Computed values

Ru(0001), with a quarter layer of O in hcp hollows (2×2), surface Ru atom (bonded to 9 Ru, and to 2 C of the adsorbate; 1.2 Å below the adsorbate-free surface's top heavy atom) beside the adsorbed product of the step RuCp2 → C10H9Ru* + H* (RuCp2 dissociates at a C-H bond of a ring), coverage 0.99 per nm² | r2SCAN+rVV10 (remark: the product may have lower forms) | shortest Ru-Ru bond distance: 2.57 Å | maximum bond distance r_max(Ru–Ru): 2.73 Å | min. Ru-C bond length (C in adsorbate): 2.49 Å | maximum bond length r_max(Ru–C_ads): 2.56 Å